{"compound": "PtGeO", "space_group": "Pca21", "method": "GGA-PBEsol", "frequency of the lowest Γ-point optical mode (negative values denote imaginary frequencies) [cm^-1]": 100.3, "average electronic part of the relative permittivity": 13.18, "orientationally averaged refractive index in the long-wavelength limit": 3.630}
{"compound": "ZnHg5S2Te4", "space_group": "P3m1", "method": "GGA-PBEsol", "frequency of the lowest Γ-point optical mode (negative values denote imaginary frequencies) [cm^-1]": 15.40}
{"compound": "Fe3Tl2B2", "space_group": "Cmmm", "method": "MACE-MPA-0 (machine-learned potential)", "frequency of the lowest Γ-point optical mode (negative values denote imaginary frequencies) [cm^-1]": -31.09}
{"compound": "Ti4C2PSe", "space_group": "P-6m2", "method": "HSE", "frequency of the lowest Γ-point optical mode (negative values denote imaginary frequencies) [cm^-1]": 153.5}
{"compound": "C22H14N2", "space_group": "P21/c", "method": "HSE06+D3(BJ)", "frequency of the lowest Γ-point optical mode (negative values denote imaginary frequencies) [cm^-1]": 37.27}
{"compound": "TiPt3Ag2", "space_group": "Cmmm", "method": "HSE", "frequency of the lowest Γ-point optical mode (negative values denote imaginary frequencies) [cm^-1]": 77.83}
{"compound": "TiCo4Pt", "space_group": "F-43m", "method": "DFT-LDA", "frequency of the lowest Γ-point optical mode (negative values denote imaginary frequencies) [cm^-1]": 86.35}
{"compound": "AgYPo2", "space_group": "R-3m", "method": "GGA-PBEsol", "frequency of the lowest Γ-point optical mode (negative values denote imaginary frequencies) [cm^-1]": 50.58}
{"compound": "C32H16O6", "space_group": "P21/c", "system": "at 1 GPa", "method": "rVV10", "frequency of the lowest Γ-point optical mode (negative values denote imaginary frequencies) [cm^-1]": 14.26}
{"compound": "Hf2TiWC4", "space_group": "C2/m", "method": "SevenNet-0 (machine-learned potential)", "frequency of the lowest Γ-point optical mode (negative values denote imaginary frequencies) [cm^-1]": 89.65}
{"compound": "tetragonal CsO2", "space_group": "I4/mmm", "system": "+1.2% biaxial strain in the (001) plane", "method": "PET-OMat-S (machine-learned potential)", "frequency of the lowest Γ-point optical mode (negative values denote imaginary frequencies) [cm^-1]": 92.42}
{"compound": "Ga4PAsSb2", "space_group": "Cm", "method": "PET-OMat-S (machine-learned potential)", "frequency of the lowest Γ-point optical mode (negative values denote imaginary frequencies) [cm^-1]": 39.38}
{"compound": "AuGaSe2", "space_group": "Ibam", "method": "PET-OMat-S+D3(BJ) (machine-learned potential)", "frequency of the lowest Γ-point optical mode (negative values denote imaginary frequencies) [cm^-1]": -45.96}
{"compound": "TiTaRu2Si4", "space_group": "P4mm", "method": "PET-OMat-S (machine-learned potential)", "frequency of the lowest Γ-point optical mode (negative values denote imaginary frequencies) [cm^-1]": 100.4}
{"compound": "FeCo10Ni", "space_group": "Pmm2", "method": "EAM (force field)", "frequency of the lowest Γ-point optical mode (negative values denote imaginary frequencies) [cm^-1]": 66.56}
{"compound": "LaSr3Pd", "space_group": "I4mm", "method": "HSE", "frequency of the lowest Γ-point optical mode (negative values denote imaginary frequencies) [cm^-1]": 58.68}
{"compound": "ScZr2Cu3Al3", "space_group": "Amm2", "method": "PET-MAD-S 1.6 (machine-learned potential)", "frequency of the lowest Γ-point optical mode (negative values denote imaginary frequencies) [cm^-1]": 136.1}
{"compound": "C3H5AuFN", "space_group": "P21/m", "method": "rVV10", "frequency of the lowest Γ-point optical mode (negative values denote imaginary frequencies) [cm^-1]": 30.62}
{"compound": "RbTe", "space_group": "Pbam", "system": "+0.8% uniaxial strain along [100]", "method": "GGA-PBEsol", "frequency of the lowest Γ-point optical mode (negative values denote imaginary frequencies) [cm^-1]": 18.06}
{"compound": "W2MoSi2", "space_group": "P4/mbm", "method": "HSE", "frequency of the lowest Γ-point optical mode (negative values denote imaginary frequencies) [cm^-1]": 69.58}
{"compound": "Ga2AlB2As5", "space_group": "Imm2", "method": "MACE-MPA-0 (machine-learned potential)", "frequency of the lowest Γ-point optical mode (negative values denote imaginary frequencies) [cm^-1]": 63.09}
{"compound": "ordered Ta0.5Nb0.5W3", "space_group": "P4/mmm", "method": "PET-OMat-S (machine-learned potential)", "frequency of the lowest Γ-point optical mode (negative values denote imaginary frequencies) [cm^-1]": 127.0}
{"compound": "Zr4Ga3Al", "space_group": "Pmm2", "method": "PET-OMat-S (machine-learned potential)", "frequency of the lowest Γ-point optical mode (negative values denote imaginary frequencies) [cm^-1]": 60.05}
{"compound": "FeCoNi14", "space_group": "Amm2", "method": "EAM (force field)", "frequency of the lowest Γ-point optical mode (negative values denote imaginary frequencies) [cm^-1]": 92.84}
{"compound": "NaBaCoH6", "space_group": "F-43m", "method": "vdW-DF2", "frequency of the lowest Γ-point optical mode (negative values denote imaginary frequencies) [cm^-1]": 104.3}
{"compound": "SrPb2Te3", "space_group": "P-3m1", "method": "PET-OMAD-S (machine-learned potential)", "frequency of the lowest Γ-point optical mode (negative values denote imaginary frequencies) [cm^-1]": 46.38}
{"compound": "LaY5IrSe2", "space_group": "Amm2", "method": "MACE-MPA-0 (machine-learned potential)", "frequency of the lowest Γ-point optical mode (negative values denote imaginary frequencies) [cm^-1]": 46.32}
{"compound": "BaCdIn", "space_group": "C2/m", "method": "PET-OMat-S (machine-learned potential)", "frequency of the lowest Γ-point optical mode (negative values denote imaginary frequencies) [cm^-1]": 45.17}
{"compound": "C2H4N2S2", "space_group": "P21/c", "system": "at 1 GPa", "method": "r2SCAN+D3(BJ)", "frequency of the lowest Γ-point optical mode (negative values denote imaginary frequencies) [cm^-1]": 68.89}
{"compound": "Na2UO4", "space_group": "Cmmm", "method": "GGA-PBEsol", "frequency of the lowest Γ-point optical mode (negative values denote imaginary frequencies) [cm^-1]": 69.20}
{"compound": "PbZnTe2", "space_group": "R3m", "system": "-2% biaxial strain in the (0001) plane", "method": "DFT-LDA", "frequency of the lowest Γ-point optical mode (negative values denote imaginary frequencies) [cm^-1]": 20.45}
{"compound": "BAl2Sb2As", "space_group": "P3m1", "method": "SevenNet-0 (machine-learned potential)", "frequency of the lowest Γ-point optical mode (negative values denote imaginary frequencies) [cm^-1]": 25.61}